Compound  Space group  System  Method  Bulk modulus [GPa]
trigonal LiAlS$_2$ (lithium aluminum disulfide)  No. 156  -  GGA-PBEsol  43
InSbSe2Te  R3m  on the lattice of BiSbSe2Te  PBE+D3(BJ)  23
MnCo3  P4/mmm  -  SevenNet-l3i5 (machine-learned potential)  473
tetragonal LuAlN$_2$  No. 123  -  GGA-PBE  193